DFT results

formula	space group	case	method	remark	result
[MoO(C4H4O6)(OH)(H2O)2] in water	-	distorted octahedral, doublet, ligand bound by 1 alcohol O and 1 carboxyl O, protonated at alcohol O and carboxyl O; ligand, in any protonation state: L-tartrate	ωB97M-V/SMD//B3LYP-D4 with no outer waters	-	intrinsic atomic orbital charge on Mo 1.79 e; intrinsic atomic orbital charge on the L-tartrate ligand -1.04 e; intrinsic atomic orbital charge on the hydroxide ligand -0.47 e; mean intrinsic atomic orbital charge per water ligand 0.14 e; intrinsic atomic orbital charge on the oxo ligand -0.55 e; intrinsic atomic orbital charge on the most positive H 0.450 e
wurtzite GaN	P63mc	Fe on Ga's site next to Si on Ga's site, charge +1, spin 5/2, about C1 symmetry, nucleus: Ga with 4 N at 1.93 to 2.01 Å, 3.15 Å from the atom with the most spin	HSE06	the isotropic part lacks core polarization	isotropic ⁶⁹Ga hyperfine coupling a 7.21 MHz; axial ⁶⁹Ga hyperfine coupling b (A∥ = a + 2b) 0.98 MHz
interstitial H in amorphous In-Ga-Mg oxide (In:Ga:Mg = 1:1:1)	-	154-atom sample no. 2, Fermi level at the conduction band minimum, against ½H2	r²SCAN	a learned potential made the glass; not checked against measurements	formation energy at the most stable site (charge +1) -0.57 eV; formation energy at the most stable site (charge -1, counting only the hydride at -1) 0.61 eV
β-Si3N4(0001) functionalized with 6.0 NH2 and 6.0 NH per square nanometer	-	reaction B-N-H* + BCl3 → B-N-BCl2* + HCl (next cycle's ligand exchange; following N-H* + BCl3 → N-BCl2* + HCl and then N-BCl2* + NH3 → N-BCl(NH2)* + HCl and then N-BCl(NH2)* + NH3 → N-B(NH2)2* + HCl; the grafted B is bonded to one NH of the surface), cell area 1.50 nm²	transition-state theory on rev-vdW-DF2//r²SCAN+rVV10	r2SCAN+rVV10 missed its lab check on barriers; the products lie above the transition state	log10 of the rate constant of crossing the barrier in s⁻¹ (from the adsorbed state, 100 °C) 9.9; log10 of the rate constant of crossing the barrier in s⁻¹ (from the adsorbed state, 200 °C) 10.6; log10 of the rate constant of crossing the barrier in s⁻¹ (from the adsorbed state, 300 °C) 11.0; log10 of the rate constant of crossing the barrier in s⁻¹ (from the adsorbed state, 400 °C) 11.2
an extra Cl atom in amorphous W36Si14N50	-	mean over cells, most stable site half filled in equilibrium with ideal Cl2 gas	RPBE on rescaled r²SCAN geometries	not checked against measurements; a cell of the glass isn't fully settled; a site's energy may be too low, if the glass itself settled; a most stable site has a host atom moved to another place, and a lower one may have been missed; a learned potential made the glass	log10 of the gas pressure in bar (25 °C) -6.9; log10 of the gas pressure in bar (100 °C) -3.7; log10 of the gas pressure in bar (400 °C) 1.9
amorphous ternary oxide containing indium and zinc in a mole ratio of 2 to 1	-	Zn atom (bonded to 5 O; to 4 O without the defect; 2.50 Å from the defect) at interstitial H (charge -1; as a hydroxyl; nearest metals Zn at 2.5 Å, Zn at 2.7 Å, In at 2.7 Å, In at 3.0 Å and In at 3.0 Å)	r²SCAN	such values missed their lab check; a learned potential made the glass; the structure isn't a minimum in HSE06; it may ionize in a larger cell; metals trap two of the electrons, and in HSE06 such forms are almost never as stable as charge +1; includes a lasting rearrangement of the glass	quadrupole coupling C_Q of ⁶⁷Zn 21.9 MHz; field-gradient asymmetry η 0.85
ZnTe (zinc telluride)	F-43m, no. 216	chlorine–hydrogen complex (Cl_Te–H_i), charge 0, C2v symmetry, local vibrational mode: the highest of 4, an asymmetric Zn-H-Zn stretch	HSE06 at r²SCAN's lattice	rough, as the stretch pulls hard on its neighbours	harmonic wavenumber (64-site cell, one k-point) 1491 cm-1
monoclinic ZrO2(010) between TiN(001) electrodes with 5.5 more O per nm²	-	O atom (bonded to 2 Zr at 1.91 to 2.05 Å with an angle of 139°; 1.6 Å from the defect's centre; 2.6 Å into the monoclinic ZrO2(010) from the electrode's outer plane) at an O vacancy (4.2 Å into the monoclinic ZrO2(010) from the electrode's outer plane) in a stack	PBEsol ΔSCF on r²SCAN geometries	atoms' shifts narrowly missed their lab check; one small model of the interface	core-level O 1s binding-energy shift (relative to the same atom without the defect) 0.48 eV; initial-state part of the O 1s shift (relative to the same atom without the defect) 0.22 eV; final-state (screening) part of the O 1s shift (relative to the same atom without the defect) 0.26 eV
a-In–Ga–Zn–O with cation ratio In:Ga:Zn = 1:1:2	-	Ga atom (bonded to 4 O; 3.83 Å from the defect) at an O vacancy (charge 0; the missing O was bonded to 1 In and 2 Zn; nearest metals Zn at 1.6 Å, Zn at 1.6 Å, In at 2.1 Å, Zn at 2.8 Å and In at 3.0 Å)	HSE06 on r²SCAN geometries	such values missed their lab check; a learned potential made the glass	quadrupole coupling C_Q of ⁷¹Ga -19.6 MHz
CH3 on PF3-precovered Ru(0001) (2.9 PF3/nm²)	-	supercell area of 1.02 nm²	r²SCAN+rVV10//rev-vdW-DF2	the same calculation in rev-vdW-DF2 missed its lab check on clean surfaces	adsorption energy (negative if bound) -2.46 eV; change in adsorption energy from the clean surface (positive if weaker) 0.00 eV
α-Al2O3	R-3c	interstitial Ni, net spin 1 μB at charge +3 and 2 μB at charge +2	HSE06	-	mass-weighted displacement ΔQ between the charge states (+3/+2) 1.40 amu^½ Å; largest displacement of an atom between the charge states (+3/+2) 0.12 Å
clean silicon (001) surface with a 2×1 reconstruction	-	reaction SiH3Cl(g) → SiH2Cl* + H* (dissociative adsorption) at neighbouring atoms of two dimers in one row (bare Ge and bare Ge), 2.36 nm² supercell	rev-vdW-DF2//r²SCAN+rVV10	r2SCAN+rVV10 missed its lab check on barriers; a state with two lone dangling bonds may have a lower, spin-polarized form	activation barrier (from the adsorbed state) 0.61 eV; overall barrier (largest rise from any state to a later one) 0.61 eV
F on O's site in amorphous InGaZnO4 (cooled at 270 K/ps)	-	at an O site originally bonded to Zn at 1.87 Å, Zn at 1.98 Å, In at 2.08 Å, In at 2.22 Å	HSE06	a learned potential made the glass; not checked against measurements; one site in one model	reaction energy of filling the O vacancy (negative if favourable) (from ½F2, charge 0 when empty and +1 when filled, Fermi level at the conduction band minimum) -4.84 eV; reaction energy of filling the O vacancy (negative if favourable) (from ½F2, charge +2 when empty and +1 when filled, Fermi level at the conduction band minimum) -5.54 eV
rutile (titanium dioxide)	-	mercury incorporated on the titanium sublattice (Hg_Ti), total magnetic moment 0 μB for q = 0 and 1 μB for q = -1, metastable configuration at q = -1	HSE06	one charge is never the lowest (negative U); the carrier moves to other atoms on the way, and a lower barrier may exist; depends on the cell's size; such barriers missed their lab check, and real ones can be far lower	classical capture barrier from the configuration-coordinate curves (electron capture at charge 0) 0.07 eV
a single Sb adatom on Ir(111)	-	-	r²SCAN+rVV10	-	distance to the nearest Ir atom (at the easiest hop's saddle) 2.55 Å; height above the clean surface's outermost atom (at the easiest hop's saddle) 2.13 Å; Bader charge (at the easiest hop's saddle) 0.57 e; magnitude of its Hirshfeld spin moment (at the easiest hop's saddle) 0.00 μB
a-In–Ga–Zn–O with cation ratio In:Ga:Zn = 1:3:6	-	O atom (neighbours Ga at 1.90 Å (which has 4 O), Zn at 1.97 Å (4 O), Zn at 2.03 Å (3 O), In at 2.17 Å (5 O); 2.61 Å from the defect) at an O vacancy (charge 0; the missing O was bonded to 1 Ga and 3 Zn; nearest metals Ga at 1.6 Å, Zn at 1.7 Å, Zn at 1.8 Å, Zn at 2.7 Å and Zn at 3.0 Å), broadening = 1 eV, energy calibrated to expt. ZnO peak	r²SCAN with a full core hole	such values missed their lab check; a learned potential made the glass	onset of the O K-edge absorption (where the cross-section reaches 0.25 Mb) 532.56 eV; centroid of the O K-edge absorption (over 528 to 548 eV) 538.75 eV; peak energy of the O K-edge absorption (1st of 2 peaks) 534.3 eV; peak energy of the O K-edge absorption (2nd of 2 peaks) 539.5 eV
a-Al3O3N	-	reaction Al-O + HCl → Al-Cl + H-O of one molecule with one Al-O bond, single representative site, d(Al–O) = 1.76 Å, attacked Al coordination: 2 O + 2 N, leaving O coordination: 3 Al, ∠Al–O–Al = 93° and 137° to the breaking bond	r²SCAN+rVV10	a learned potential made the glass	zero-point correction to the energy of the molecule beside the bond before it reacts (relative to the free gas and the empty glass) 0.11 eV
amorphous Si52N56H16 (a model of Si-rich SiN:H at 13 at.% H concentration)	-	reaction Si-N + HCl → Si-Cl + H-N of one molecule with one Si-N bond, bond with the minimum transition-state energy among those sampled	PBE0-D3(BJ) on r²SCAN+rVV10 geometries	barely checked against measurements; the glass is a bond-switching model; probably about 0.2 eV too low, to judge by coupled cluster on molecules; the attacked bond doesn't fully break	activation barrier (from the molecule's lowest state beside the bond) 0.18 eV
interstitial H in amorphous In-Sn-O with an In/Sn atomic ratio of 9/1	-	153-atom model no. 6	HSE06 (relaxed in HSE06) + transition-state theory with r²SCAN prefactors	a learned potential made the glass; the activation energy is too high, to judge by measurements on In-Ga-Zn oxides	activation energy of the defect's diffusivity (charge +1, 100 to 400 °C) 1.42 eV; log10 of the diffusivity's Arrhenius prefactor in cm²/s (charge +1, 100 to 400 °C) -0.9
supported gold cluster of 2 atoms on uncovered CoSi2(111) (Si-Co-Si trilayer-terminated)	-	not reacted with the substrate	RPBE	the same calculation in r2SCAN+rVV10 missed its lab check; the heaped form may be barely stable, or a saddle	energy of the heaped or upright form less the flat-lying form 1.10 eV
the aqueous equilibrium [Hf(C2O4)2(H2O)4] ⇌ [Hf(C2O4)2(OH)(H2O)2]⁻ + H2O + H⁺	-	ligand, in any protonation state: oxalate	LC-ωPBE-D3(BJ)/SMD//B3LYP-D4 with no outer waters and a literature proton hydration energy	the same calculation in ωB97M-V/SMD missed its lab check; the method's mean absolute error on like measurements is 4.1 log units	pKa at 25 °C -1.5
wurtzite beryllium oxide	-	boron–vacancy complex (B_Be–V_Be), most stable geometry for each charge state	DD-r²SCAN	its two charges lie on unlike sites or axes; not checked against measurements	transition level above valence band (+1/0) 2.39 eV; pressure coefficient of the transition level's height above the valence band (+1/0) -3 meV/GPa; pressure coefficient of the transition level's depth below the conduction band (+1/0) 54 meV/GPa
4H-silicon carbide	-	phosphorus–titanium complex (P_C–Ti_Si), 4H polytype, charge 0, spin 1/2, on the quasi-cubic site of C and the quasi-cubic site of Si, about Cs symmetry, nucleus: Si with 3 C at 1.86 to 1.87 Å and 1 P at 2.15 Å, 3.76 Å from the atom with the most spin, mean of 2 alike	DD-PBE0 on HSE06 geometries	not fully relaxed; the isotropic part lacks core polarization	isotropic ²⁹Si hyperfine coupling a -22.6 MHz; axial ²⁹Si hyperfine coupling b (A∥ = a + 2b) -1.48 MHz
Si (Fd-3m) doped with 0.781 at.% substitutional S (3.9×10²⁰ cm⁻³)	-	periodic charge-neutral doping, pristine r2SCAN lattice constants, SOC not included	TASK on r²SCAN geometries	not checked against measurements	theoretical band gap of the undoped host 1.024 eV